{"formula": "ZrHfS2Se2", "sg": "Cm, No. 8", "case": "2D slab, 2 layers", "xc": "PBE", "electron affinity χ [eV]": 5.2}